We ran r2SCAN on RbNaCu2Te2 (space group P-3m1) and found that its bulk modulus is 34 GPa.